Computed values

[DFT-PBEsol] Ag5CuSn2 in Pmm2, -2% biaxial strain in the (100) plane: lattice parameter a = 4.817 Å, unit cell dimension b = 5.705 Å, length of lattice vector c = 4.998 Å, mass per unit volume = 10.16 g/cm^3, average nearest-neighbor distance = 2.817 Å, smallest first-neighbour distance of tin = 2.830 Å
[DFT (LDA)] Sr2ScNbO6 in Amm2: lattice parameter a = 8.001 Å, unit cell dimension b = 5.664 Å, length of lattice vector c = 5.687 Å, mass per unit volume = 5.272 g/cm^3, average nearest-neighbor distance = 2.082 Å